Computed values

Calculations on La1 S6 Y3 in #11 with PET-OMAD-S (machine-learned potential) yield a formation energy from the elements of -2.13 eV atom⁻¹.